1. Ni3Sn-type La3Al: WC (remark: doubtful: it includes the strain energy of another functional's geometry) ΔE_f -0.19 eV atom⁻¹
2. Ag2CrO2, (10-10)-oriented film, about 10 Å thick, with Na for the outermost Ag: r2SCAN net magnetization 0.57 μ_B/atom
3. Sc2MoCr (P4mm, #99): r2SCAN electronic density of states near the Fermi level (within about 0.4 eV) 0.907 states/eV per atom
4. GaAlNP (P3m1, #156), neutral V_Ga center, 36-atom cell, from the pure elements: PBEsol E_f 2.86 eV